La2YFe3Si6 in C2/m was studied in HSE06, where its theoretical band gap equals 0.0 eV.
Within evGW0@PBEsol, SrPb2SnTe4 in P4/mmm, No. 123 is found to have a theoretical band gap of 0.7 eV.
VAsO5 in P4/nmm, No. 129 was studied in r²SCAN, where its theoretical band gap equals 2.1 eV.
MgHf2Ti in P4/mmm, No. 123 was studied in HSE06, where its theoretical band gap equals 0.0 eV.
Within HSE06, AlB2N2P in I-4m2, No. 119 (at a pressure of 20 GPa) is found to have a theoretical band gap of 1.9 eV.
Within WC, Ba2Ta2O7 in Imma, No. 74 (lattice fixed to that of Ba2Bi2O7) is found to have a theoretical band gap of 2.7 eV.
LiRhS2 in P-3m1, No. 164 (under +1.5% shear between [0001] and [1-100]) was studied in WC, where its theoretical band gap equals 0.7 eV.
Ba2CaAl in P4mm, No. 99 (lattice fixed to that of Sr2CaAl) was studied in vdW-DF-C09, where its theoretical band gap equals 0.0 eV.
Ti2PdCu in P4/mmm (on the lattice of Sc2PdCu) was studied in HSE06, where its theoretical band gap equals 0.0 eV.
Within HSE06, Ti2WAl in P4/mmm, No. 123 is found to have a theoretical band gap of 0.0 eV.
Within DD-r²SCANH, N2S3O in Cc, No. 9 is found to have a theoretical band gap of 4.2 eV.
Within HISS+SOC, Mo2Al3 in Fdd2, No. 43 (lattice fixed to that of Nb2Al3) is found to have a theoretical band gap of 0.0 eV.